According to DFT (r2SCAN), a (21-31)-oriented surface of LaAu2Zn3 (P6/mmm, #191) has a work function of 3.83 eV.